First-principles data

interfacial diffusion of Ge at the Rh(111)/α-Al2O3(0001) coincidence interface with Al termination, 3:1 heterointerface supercell, azimuthal angle 30°, misfit strain of -2.2% and -2.2% accommodated in Al2O3 by RPBE (remark: the same calculation in r2SCAN missed its lab check; an idealized interface; the cell's two interfaces act on each other across the thin layer) -> relative stability of substitutional Ge (energy above the lowest-energy Ge state there) 0.00 eV, excess energy of the Ge_Rh–V_Rh defect complex over the most favorable Ge state there 0.63 eV